Simulation summary

| formula | space group | method | remark | E_f [eV/atom] |
|---|---|---|---|---|
| BaTiPb2O6 | No. 99 | revTPSS | doubtful: it includes the strain energy of another functional's geometry | -2.02 |